Simulation summary

| crystal | symmetry | system | theory | remark | result |
|---|---|---|---|---|---|
| Sr2CaBiN | #123 | calculated at 600 K | r2SCAN+rVV10 | - | κph 1.6 W/(m·K); kL (no isotope scattering) 1.6 W/(m·K); κL at 100 nm grain size 1.5 W/(m·K); lattice contribution to the thermal diffusivity 1.1 mm²/s; ρc_v 1.54 MJ/(m³ K); heat-capacity-weighted anharmonic phonon linewidth as a percentage of frequency 5.7 |
| MgCdTe2 | P-4m2 | at 300 K | r2SCAN+rVV10 | - | third-order force as a percentage of the second-order force for classical thermal displacements 23; percentage contribution of four-phonon processes to the scattering of heat-carrying phonons 24; Wigner coherence term as a percentage of total κL 1 |
| Cu4SiP8 | I41/a | - | r2SCAN+SOC | The undoped crystal's own electrons and holes change the coefficient by 10 μV/K or more up to 10¹⁸ per cm³ at 900 K, and the second set's often at heavier doping and lower temperature too. Those values hang on the gap, and on giving electrons and holes the same relaxation time. r2SCAN usually makes a gap too narrow. HSE06 gives these bands a gap of 1.91 eV | relaxation-time-normalized electrical conductivity of the undoped crystal at 900 K 0.0035 ×10¹⁸ per Ω m s |
| Ca(PF6)2 | #115 | - | r2SCAN+rVV10 and r2SCAN | - | average electronic dielectric constant 1.86 |